First-principles data

adsorbed BF3 on bare Ru(0001), coverage 0.99 per nm², intact by rev-vdW-DF2 -> shortest bond from adsorbate B to surface Ru 2.67 Å